DFT results

- interstitial H atom close to the interface of amorphous Al2O3 with single-layer WSe2, 0.4 Å into the monolayer WSe2 from interface 2, bonded to 1 O at charge +1, bonded to 1 Al at charge -1: HISS (remark: one site in one model; includes a wider rearrangement of the stack; not converged with the cell's size; its depth differs with its charge; the same calculation in HSE06 missed its lab check) CTL (+1/-1) referenced to the VBM of single-layer WSe2 1.38 eV
- interstitial H atom close to the interface of amorphous HfO2 with single-layer WSe2, 0.3 Å into the monolayer WSe2 from interface 1, bonded to 1 O at charge +1, bonded to 1 Hf at charge -1: HSE06+D3(BJ) (remark: one site in one model; this method missed its lab check) CTL (+1/-1) referenced to the VBM of single-layer WSe2 1.59 eV, adiabatic (+1/-1) trap level below the monolayer WSe2 conduction band 0.16 eV, +1/-1 CTL referenced to the VBM of amorphous HfO2 3.95 eV, trap depth below the conduction band of amorphous HfO2, +1/-1 transition 1.60 eV
- a Se vacancy with added F near the interface of h-BN on monolayer WSe2, 1.6 Å into the monolayer WSe2 from interface 1: HSE06+D3(BJ) (remark: one site in one model; includes a wider rearrangement of the stack; this method missed its lab check) CTL (+1/0) referenced to the VBM of single-layer WSe2 0.76 eV, CTL (0/-1) referenced to the VBM of single-layer WSe2 1.58 eV